DFT results

At the PET-MAD, by classical dynamics level, BaYMg17 in R3m (element: Mg, temperature: 600, vacancies: 2) shows a log₁₀ of the magnesium self-diffusion coefficient (or its upper limit) from molecular dynamics with a universal machine-learning potential at 600 K with 2% of Mg sites vacant of -6.92 cm²/s and an activation energy for Mg diffusion with 2% Mg vacancies from MD with a universal potential of 0.38 eV.